When a single Rh adatom on Si(100)-(2×1), with one OH and one H on each dimer, and every OH on the same side of the row (with any surface reaction taken into account) is calculated with r2SCAN+rVV10 (remark: this method missed its lab check; may include a change of the surface itself; an atom lies within the surface; it reacts with the surface, and a lower structure may well be missing), the binding energy against the free atom (positive if bound) is 4.95 eV.